Simulation summary

shandite-type Ni3Sn2S2 (space group R-3m) was studied in r2SCAN (remark: doubtful), where its mean density of states in a window of roughly ±0.4 eV centred on EF equals 0.446 states/eV per atom.
TiCoGe (space group P-62m) was studied in WC, where its mean density of states in a window of roughly ±0.4 eV centred on EF equals 0.800 states/eV per atom, its spin polarization near the Fermi level equals 5.00 % and its largest local spin magnetic moment μ_spin equals 0.262 μ_B.
Within r2SCAN, SnMoSe4 (space group P-6m2) is found to have a mean density of states in a window of roughly ±0.4 eV centred on EF of 0.242 states/eV per atom.
Within r2SCAN, Li2CdPd (space group Fm-3m) is found to have a mean density of states in a window of roughly ±0.4 eV centred on EF of 0.307 states/eV per atom.
LiCu (space group P4/mmm) was studied in PBE, where its mean density of states in a window of roughly ±0.4 eV centred on EF equals 0.335 states/eV per atom.
Within rev-vdW-DF2, NbWSSe3 (space group P3m1) is found to have a mean density of states in a window of roughly ±0.4 eV centred on EF of 0.426 states/eV per atom.
Neutral magnesium on the lanthanum site (MgLa) in MgLaGa (space group P31m) (calculated in a cell of 27 atoms) was studied in LDA, where its mean density of states in a window of roughly ±0.4 eV centred on EF equals 0.514 states/eV per atom.
A selenium-on-arsenic substitution (SeAs) in InGaAsSb (space group R3m) (1-in-7 replacement) was studied in LDA, where its mean density of states in a window of roughly ±0.4 eV centred on EF equals 0.153 states/eV per atom.
Within LDA, an antimony-on-tellurium substitution (SbTe) in 1T-titanium ditelluride (space group P-3m1) (1-in-18 replacement) is found to have a mean density of states in a window of roughly ±0.4 eV centred on EF of 0.502 states/eV per atom.
A neutral hydrogen interstitial defect (H_i) in Ru11Rh (space group Amm2) (calculated in a cell of 36 atoms) was studied in r2SCAN+D3(BJ)-ATM, where its mean density of states in a window of roughly ±0.4 eV centred on EF equals 0.767 states/eV per atom.
Within PBEsol, anti-CdI2-type dititanium oxide is found to have a mean density of states in a window of roughly ±0.4 eV centred on EF of 0.435 states/eV per atom.
Within PBE, neutral aluminum on the cobalt site (AlCo) in CoAl5 (space group P2/m) (+2% biaxial strain in the (001) plane (cubic {111}), 24-atom supercell) is found to have a mean density of states in a window of roughly ±0.4 eV centred on EF of 0.414 states/eV per atom.
A neutral missing carbon atom (VC) in ZrTiHf2C2N2 (space group P4/mmm) (calculated in a cell of 32 atoms) was studied in PBEsol, where its mean density of states in a window of roughly ±0.4 eV centred on EF equals 0.287 states/eV per atom.
α-arsenic was studied in PBEsol+D3(BJ) (remark: doubtful), where its mean density of states in a window of roughly ±0.4 eV centred on EF equals 0.118 states/eV per atom.
Within RPBE, Ti4CN3 (space group P-3m1) is found to have a mean density of states in a window of roughly ±0.4 eV centred on EF of 0.289 states/eV per atom.
Cr3Si (space group Pm-3n) was studied in PBEsol, where its mean density of states in a window of roughly ±0.4 eV centred on EF equals 0.707 states/eV per atom.
Within rev-vdW-DF2, NbWS2Te2 (space group P-6m2) (remark: doubtful) is found to have a mean density of states in a window of roughly ±0.4 eV centred on EF of 0.526 states/eV per atom.
HfZr3C4 (space group P4/mmm) was studied in PBEsol, where its mean density of states in a window of roughly ±0.4 eV centred on EF equals 0.154 states/eV per atom.
Within SCAN, a neutral carbon interstitial (C_i) in gamma-molybdenum monocarbide (calculated in a cell of 36 atoms) is found to have a mean density of states in a window of roughly ±0.4 eV centred on EF of 0.194 states/eV per atom.
A germanium-on-silicon substitution (GeSi) in CoNiSi4 (space group P4/mmm) (6.25% Ge substitution) was studied in PBEsol, where its mean density of states in a window of roughly ±0.4 eV centred on EF equals 0.198 states/eV per atom.
Within MS2, a neutral missing platinum atom (VPt) (site 4 of 5) in Pt5S4Se6 (space group P1) (calculated in a cell of 30 atoms) is found to have a mean density of states in a window of roughly ±0.4 eV centred on EF of 0.304 states/eV per atom.
Within AM05, a bismuth-on-germanium substitution (BiGe) (site 1 of 4) in Sn2Si3CGe4 (space group Imm2) (25% Bi substitution) is found to have a mean density of states in a window of roughly ±0.4 eV centred on EF of 0.182 states/eV per atom.
Within PBEsol, a magnesium-on-silicon substitution (MgSi) (site 7 of 8) in Si4GeC (space group Pm) (1-in-24 replacement) (remark: doubtful) is found to have a mean density of states in a window of roughly ±0.4 eV centred on EF of 0.202 states/eV per atom.
nickeline (nickel arsenide) was studied in r2SCAN, where its mean density of states in a window of roughly ±0.4 eV centred on EF equals 0.515 states/eV per atom.